orthorhombic Ca3TaN3(001) (space group Cmcm), 12.7 Å film
functional: HSE06
surface energy: 0.81 J/m2

orthorhombic TiAu4Zn3 (space group Cmmm)
functional: r²SCAN
lattice constant a: 6.739 Å
lattice constant b: 13.14 Å
lattice constant c: 2.892 Å
density: 13.38 g/cm³
mean distance to the nearest neighbour: 2.731 Å
mean distance from Ti to its 12 nearest neighbours: 2.890 Å

hexagonal MgAu2Ga(10-10) (space group P6_3/mmc), 3.8 Å film
functional: r²SCAN
work function: 4.25 eV

hexagonal Sc2HfB6(10-10) (space group P6/mmm), 4.7 Å film
functional: HSE06
calculated band gap: 0.00 eV

monoclinic Pt4In (space group C2/c), Zn at the In position, 1 in 6
functional: BEEF-vdW
substitution energy: 0.30 eV

PdSnSe4 (space group C2/m), sheet, 2 layers
functional: rVV10
ionization energy: 5.68 eV

cubic Hf6PtSn (space group Pm-3), Cu at the Pt position, 1 in 4
functional: HSE06
density of states within about 0.4 eV of the Fermi level: 0.637 states/eV per atom

rhombohedral CaLa2Ir (space group R3m), Zr at the La position (site 1 of 2), 1 in 14
functional: r²SCAN
density of states within about 0.4 eV of the Fermi level: 0.987 states/eV per atom

2H-tungsten(IV) selenide (space group P6_3/mmc), Ce at the W position, 1 in 8
functional: DD-RSH-CAM
remark: doubtful: the moment doesn't fit the electron count, so bands are partly filled on this k-mesh
calculated widest gap near the Fermi level: 0.514 eV
calculated gap between filled and empty levels: 0.000 eV
net spin moment of the cell: 1.5 μB
largest spin moment on one atom: 0.315 μB
expt.: WSe2 (P63/mmc): band gap = 1.2 eV (n-type)

Mg2Y3Au3Zn (space group Amm2), (010) surface, 13.0 Å film
functional: optB88-vdW
remark: doubtful: it includes the strain energy of another functional's geometry
surface energy: 1.55 J/m2

monoclinic YScAlInN4 (space group Cm)
functional: AM05
remark: doubtful: it includes the strain energy of another functional's geometry
energy of formation: -1.04 eV/atom

triclinic Ag4B4TeSSe6 (space group P1)
functional: LDA
remark: doubtful: it includes the strain energy of another functional's geometry
energy of formation: -0.03 eV/atom